{"formula": "amorphous Ga2O3", "case": "one triplet O2 molecule, at one cell's bottleneck, in a ring of 5 Ga and 5 O atoms, centred 1.66 Å from the nearest atom of the undisturbed glass, closest contact O to Ga 2.28 Å", "xc": "PBE0-D3(BJ) on r2SCAN+rVV10 geometries", "remark": "not checked against measurements; a learned potential made the glass; bonds of the glass change; the search can miss sites where the gas takes an electron or reacts; a lower path may be missing", "permeation barrier (highest point on the lowest-barrier path through the glass, relative to the free gas) [eV]": 3.30, "migration barrier from the lowest-energy site to the highest saddle point on the most favorable path through the glass [eV]": 2.40}
{"formula": "amorphous GeO2", "case": "one HF molecule, at one cell's bottleneck, centred 3.02 Å from the nearest atom of the undisturbed glass, closest contact H to O 2.35 Å", "xc": "r2SCAN+rVV10", "remark": "not checked against measurements; a learned potential made the glass; a lower path may be missing", "permeation barrier (highest point on the lowest-barrier path through the glass, relative to the free gas) [eV]": -0.29, "migration barrier from the lowest-energy site to the highest saddle point on the most favorable path through the glass [eV]": 0.41, "ZPVE contribution to the permeation energy barrier [eV]": 0.03}
{"formula": "non-crystalline ZrSiO4", "case": "one H2 molecule", "xc": "r2SCAN+rVV10", "remark": "not checked against measurements; a learned potential made the glass", "activation energy for permeation, from the gas phase to the top of the easiest path through the glass (median of 5 cells) [eV]": 0.93, "permeation activation energy EP including zero-point energy (highest point of the easiest path across the glass, gas-phase reference, 5-cell median) [eV]": 1.10, "median percolation barrier for diffusion through 5 glass cells, each measured from its deepest site [eV]": 1.07, "diffusion activation barrier ED with zero-point vibrational energy (deepest well to the highest point on the easiest path through the amorphous matrix, median for 5 cells) [eV]": 1.16}
{"formula": "non-crystalline Al3O3N", "case": "one N2 molecule, at one cell's bottleneck, in a ring of 5 Al, 1 N and 4 O atoms, centred 1.27 Å from the nearest atom of the undisturbed glass, closest contact N to Al 2.04 Å", "xc": "rev-vdW-DF2 on r2SCAN+rVV10 geometries", "remark": "not checked against measurements; a learned potential made the glass; bonds of the glass change; for the intact gas, which may also react with the glass; the gas is partly an ion, which semilocal DFT favours; one of the path's saddles is unconfirmed, so the barrier may be too low; a lower path may be missing", "permeation barrier (highest point on the lowest-barrier path through the glass, relative to the free gas) [eV]": 5.36, "migration barrier from the lowest-energy site to the highest saddle point on the most favorable path through the glass [eV]": 2.99}
{"formula": "non-crystalline GeSe2", "case": "one Xe atom, at one cell's bottleneck, centred 2.17 Å from the nearest atom of the undisturbed glass, closest contact Xe to Se 3.50 Å", "xc": "PBE0-D3(BJ) on r2SCAN+rVV10 geometries", "remark": "not checked against measurements; a learned potential made the glass; the top is approximate, as no saddle converged", "permeation barrier (highest point on the lowest-barrier path through the glass, relative to the free gas) [eV]": 0.81, "migration barrier from the lowest-energy site to the highest saddle point on the most favorable path through the glass [eV]": 1.21}
{"formula": "non-crystalline InGaZnO4", "case": "one Kr atom, at one cell's bottleneck, centred 1.64 Å from the nearest atom of the undisturbed glass, closest contact Kr to Zn 2.60 Å", "xc": "r2SCAN+rVV10", "remark": "not checked against measurements; a learned potential made the glass; bonds of the glass change; the gas only turns or shifts at the saddle; one of the path's saddles is unconfirmed, so the barrier may be too low; a lower path may be missing", "permeation barrier (highest point on the lowest-barrier path through the glass, relative to the free gas) [eV]": 4.93, "migration barrier from the lowest-energy site to the highest saddle point on the most favorable path through the glass [eV]": 3.90, "ZPVE contribution to the permeation energy barrier [eV]": 0.02}
{"formula": "non-crystalline TiSi2O6", "case": "one Ne atom, at one cell's bottleneck, in a ring of 1 Ti, 7 Si and 8 O atoms, centred 1.75 Å from the nearest atom of the undisturbed glass, closest contact Ne to O 2.46 Å", "xc": "r2SCAN+rVV10", "remark": "not checked against measurements; a learned potential made the glass", "permeation barrier (highest point on the lowest-barrier path through the glass, relative to the free gas) [eV]": 0.29, "migration barrier from the lowest-energy site to the highest saddle point on the most favorable path through the glass [eV]": 0.45, "ZPVE contribution to the permeation energy barrier [eV]": 0.03}
{"formula": "amorphous SnO2", "case": "one He atom, at one cell's bottleneck, in a ring of 4 Sn and 4 O atoms, centred 1.56 Å from the nearest atom of the undisturbed glass, closest contacts He to O 1.96 Å and He to O 2.04 Å", "xc": "PBE0-D3(BJ) on r2SCAN+rVV10 geometries", "remark": "not checked against measurements; a learned potential made the glass", "permeation barrier (highest point on the lowest-barrier path through the glass, relative to the free gas) [eV]": 1.77, "migration barrier from the lowest-energy site to the highest saddle point on the most favorable path through the glass [eV]": 1.49}